compound  case  method  remark  log10 of the net rate per site in s⁻¹, ignoring competing reactions (150 °C)  log10 of the net rate per site in s⁻¹, ignoring competing reactions (250 °C)  log10 of the net rate per site in s⁻¹, ignoring competing reactions (350 °C)
SiOCH, modeled as methylated amorphous SiO2 with 2.8 Si-CH3 and 1.4 OH per nm²  reaction C-H* + RuO4 → C-(RuO4·H)* at a full inhibitor layer of octylphosphonic acid (bound by OctPO3H2 + OH* → PC8H18O3* + H2O; 0.7 per nm²), 10 Pa gas pressure, 1.45 nm² cell  transition-state theory on ωB97M-V//r2SCAN+rVV10  not checked against measurements; an unconfirmed saddle; one patch of a glass that a learned potential made; the slab may have a lower form; with estimated vibrations  -8.2  -6.6  -5.5